Simulation summary

When TaTiCo₃Ru₃ (No. 6) is calculated with DFT (r2SCAN), the density is 11.37 g cm⁻³, the mean nearest-neighbour distance is 2.565 Å, the a is 4.619 Å, the b-axis length is 4.229 Å, the cell length c is 5.300 Å and the lattice parameter β (conventional cell) is 90.92 °. When Ca3RhIn3Ge2 (P-62m) is calculated with MACE-MPA-0 (machine-learned potential), the cell volume per atom is 23.2 Å³/atom. When a (1 0 0)-oriented TiSiSb surface (No. 129) (5.4 Å thin film) is calculated with hybrid DFT (HSE06), the WF is 4.38 eV. When a (1 0 0)-oriented SrMgPd surface (No. 62) (11.3 Å thin film) is calculated with DFT (r2SCAN), the WF is 3.66 eV. We ran rev-vdW-DF2 on a (112̄0)-oriented RuIrPd surface (No. 156) (8.1 Å thin film) and found that its electronic DOS in a window of about ±0.2 eV centered on the Fermi energy is 1.349 states/eV per atom. When a neutral missing Sb atom (v_Sb) (next to 1 Ga and 3 In) in ordered In₀.₈Ga₀.₂As₀.₆Sb₀.₄ (No. 8) (supercell of 30 atoms) is calculated with mBEEF (remark: doubtful: the moment doesn't fit the electron count, so bands are partly filled on this k-mesh), the net spin magnetization integrated over the cell is 0.855 μB and the largest local magnetic moment (spin contribution) is 0.091 μB. We ran HSE12+SOC on Cd₂HgSe₂Te (No. 44) and found that its electron effective mass is 0.07 m_0. When a Re substitutional on Zn (Re_Zn) in cubic zinc sulphide (Re doping level: 25%) is calculated with LDA+U (remark: doubtful: the moment doesn't fit the electron count, so bands are partly filled on this k-mesh), the net spin magnetization integrated over the cell is 0.729 μB and the largest local magnetic moment (spin contribution) is 0.244 μB.